Within r2SCAN, LiY4Al3 (I4/mmm) is found to have a magnetization M of 0.0 μB per atom. Within vdW-DF-cx, Ca₂IrLa (Cmcm) is found to have a magnetization M of 0.0 μB per atom.